PET-OMat-S (machine-learned potential) predicts that the neutral Ta vacancy in Ta₆CN₂ (P312, trigonal) (27-site supercell, all Δμ = 0 relative to the elemental phases) has a formation energy E_f of 3.33 eV. PBE+D3(BJ) gives InGa₃Sb₃As (Amm2, orthorhombic) a formation energy of -0.13 eV atom⁻¹. In experiments on VC (Fm-3m), the mean surface energy is 1.35 J/m². r2SCAN gives the (001) face of B1 VC (14.4 Å thick film) (remark: doubtful: it includes the strain energy of another functional's geometry) a surface energy of 1.27 J m⁻². rSCAN gives a neutral Cr-on-Co antisite defect in Co₂CrSi (Fm3̄m, cubic) (32-site supercell, all Δμ = 0 relative to the elemental phases) (remark: doubtful: it includes the strain energy of another functional's geometry) a formation energy E_f of 0.60 eV. PBE predicts that PbCaH₄ (Pmn2₁, orthorhombic) (remark: doubtful: it includes the strain energy of another functional's geometry) has a formation energy of -0.02 eV atom⁻¹. PBE predicts that the (101̄0) face of In₆AsP₂Sb₃ (P31m, trigonal) (6.7 Å thick film) has a surface energy of 0.35 J m⁻². PBEsol predicts that the (0001) face of Nb₂Mn (P3̄m1, trigonal) (11.4 Å thick film) (remark: doubtful) has an average DOS within approximately ±0.2 eV of the Fermi level of 1.018 states/eV per atom. r2SCAN predicts that the (100) surface of MnP-type PtGe (Pnma) (11.6 Å film) (remark: doubtful: it includes the strain energy of another functional's geometry) has a surface energy of 1.47 J m⁻². LDA predicts that the (100) face of ordered PtGe₀.₅Si₀.₅ (Pmn2₁, orthorhombic) (7.2 Å thick film) has an E_vac − E_F of 5.08 eV. PBE gives the (100) surface of YPd2Sb2 (P4/nmm) (4.5 Å film) an E_vac − E_F of 3.98 eV. PBEsol predicts that the (11-20) surface of GaAlNP (P3m1) (3.5 Å film) has an electron affinity of 3.22 eV. MACE-MPA-0 (machine-learned potential) gives a neutral Al vacancy in GaAlP2 (P-4m2) (32-atom cell, from the pure elements) a formation energy E_f of 3.20 eV. PBE+D3(BJ) gives a sheet of LiBiCl2Br2 (Cmmm) (5 layers) an average nearest-neighbor distance ⟨d_NN⟩ of 2.676 Å, a vertical distance between the top and bottom atoms of 23.97 Å and a mean interlayer distance of 4.959 Å. PBE predicts that the (010) face of Ta₂Mo₃ (Fmmm, orthorhombic) (9.2 Å thick film) (remark: doubtful) has an average DOS within approximately ±0.2 eV of the Fermi level of 0.765 states/eV per atom. vdW-DF-cx gives Y₄In₄AlGaN₁₀ (P2/m, monoclinic) a m_e* of 0.17 mₑ. PBEsol gives a substitutional As impurity at the Bi site in a sheet of BiSbSe₃ (1 in every 7 substituted) a unit-cell parameter a of 4.036 Å, a vertical distance between the top and bottom atoms of 6.931 Å, a ⟨d⟩ from the doped site to its 6 NNs of 2.789 Å and a ΔA_atom/A_atom of -0.965 %.